DFT-PBEsol run on Ge₆Hf₅Ni₃Pt₃Zr [Pmm2, no. 25] finished: hole effective mass (harmonic mean over directions) = 0.483 m₀, formation energy referenced to the P4̄m2 phases of Zr₂NiPtGe₂ and Hf₂NiPtGe₂ = -1.402 meV atom⁻¹
DFT-PBEsol run on zinc metastannate (ZnSnO₃) [C2/m, no. 12] (remark: doubtful) finished: hole effective mass (harmonic mean over directions) = 2.829 m₀
DFT (LDA) run on Mo₃SSe₅ [Cm, no. 8] finished: hole effective mass (harmonic mean over directions) = 0.823 m₀
PBE+D3(BJ) run on Br₃Cd₃Cl₅Hg [Cm, no. 8], atomically thin sheet, 2-layer-thick film finished: hole effective mass (harmonic mean over directions) = 0.953 m₀
PBE+D3(BJ) run on BiSSbTe₂ [R3m, no. 160], atomically thin sheet, 1 monolayer finished: hole effective mass (harmonic mean over directions) = 0.282 m₀
DFT-PBE run on Zn4Sn2SiGeN8 [P1] finished: hole effective mass (harmonic mean over directions) = 0.425 m₀
DFT-PBEsol run on SnSiS2Se2 [P1] (remark: doubtful) finished: hole effective mass (harmonic mean over directions) = 0.650 m₀
DFT-PBE run on GeO₈SiSn₂ [Pmmm, no. 47] finished: hole effective mass (harmonic mean over directions) = 1.813 m₀
DFT (LDA) run on HfS₅SeSn₂ [Cm, no. 8] (remark: doubtful: the gap is so narrow that the bands may be inverted) finished: hole effective mass (harmonic mean over directions) = 0.373 m₀
DFT-PBEsol run on AlIn₂N₄Sc [Pmmm, no. 47] (remark: doubtful) finished: hole effective mass (harmonic mean over directions) = 0.492 m₀
revPBE run on Al2AsSb [Cm] finished: hole effective mass (harmonic mean over directions) = 0.197 m₀
PBE+D4 run on GaIn₃P₄ [Cm, no. 8] finished: hole effective mass (harmonic mean over directions) = 0.141 m₀
DFT (r2SCAN) run on La3AgSiS7 [P63] finished: hole effective mass (harmonic mean over directions) = 1.287 m₀
DFT-PBE run on lutetium tantalate (LuTaO₄) [P2/c, no. 13] (remark: doubtful) finished: hole effective mass (harmonic mean over directions) = 2.109 m₀
PBE+D3(BJ) run on SiSSe [P3m1] finished: hole effective mass (harmonic mean over directions) = 0.570 m₀
DFT (r2SCAN) run on GeHfO₈Si₂ [P1̄, no. 2] finished: hole effective mass (harmonic mean over directions) = 1.562 m₀
DFT (LDA) run on Al₂STe, atomically thin sheet finished: hole effective mass (harmonic mean over directions) = 0.213 m₀
LAK run on InN₂Sc [Pmmn, no. 59] finished: hole effective mass (harmonic mean over directions) = 0.597 m₀
PW91 run on LiNaNbO₆Ta [R3, no. 146] finished: hole effective mass (harmonic mean over directions) = 2.792 m₀
DFT-PBEsol run on Cd4SnSiO8 [F-43m] (remark: doubtful) finished: hole effective mass (harmonic mean over directions) = 1.262 m₀
DFT (r2SCAN) run on 2H-SSeW finished: hole effective mass (harmonic mean over directions) = 0.713 m₀
DFT-PBEsol run on BaS₃Sr [I4₁md, no. 109] finished: hole effective mass (harmonic mean over directions) = 1.004 m₀, formation energy referenced to the I41md phases of Ba₂S₃ and Sr₂S₃ = 19.83 meV atom⁻¹
DFT (r2SCAN) run on Ba₃O₅Sn [I4/mcm, no. 140] (remark: doubtful) finished: hole effective mass (harmonic mean over directions) = 1.248 m₀
DFT-PBEsol run on Cd₂HgS₂Se₃Zn₂ [Cm, no. 8] finished: hole effective mass (harmonic mean over directions) = 0.176 m₀, formation energy referenced to the Cm phases of Cd₂HgZn₂S₅ and Cd₂HgZn₂Se₅ = -0.650 meV atom⁻¹
DFT-PBEsol run on AuClCsI₂ [I4/mmm, no. 139] finished: hole effective mass (harmonic mean over directions) = 0.132 m₀, highest Gamma-point phonon wavenumber of the calculated cell = 325.6 cm-1
DFT (LDA) run on HfO₃Sn [R3̄, no. 148], atomically thin sheet, 2-layer-thick film finished: hole effective mass (harmonic mean over directions) = 0.750 m₀
DFT-PBEsol run on In3Al2GaN6 [Cm] finished: hole effective mass (harmonic mean over directions) = 0.271 m₀, Voigt–Reuss–Hill shear modulus = 72.91 GPa, aggregate Young's modulus Y (VRH) = 189.8 GPa, highest Gamma-point phonon wavenumber of the calculated cell = 703.1 cm-1, formation energy referenced to the R3m phases of InGaN₂ and InAlN₂ = -0.358 meV atom⁻¹
DFT (r2SCAN) run on CdInO₄Sc [R3m, no. 160] finished: hole effective mass (harmonic mean over directions) = 2.175 m₀
DFT (LDA) run on Ag₁₀PS₈Sb [Cm, no. 8] finished: hole effective mass (harmonic mean over directions) = 0.850 m₀
DFT (LDA) run on Ge₂SeSnTe₂ [P1, no. 1] (remark: doubtful: the gap is so narrow that the bands may be inverted) finished: hole effective mass (harmonic mean over directions) = 0.086 m₀
DFT (LDA) run on K₈O₁₂SiSn₃ [Pm, no. 6] finished: hole effective mass (harmonic mean over directions) = 3.415 m₀
DFT-PBEsol run on B3P2Sb [I-4m2] finished: hole effective mass (harmonic mean over directions) = 0.254 m₀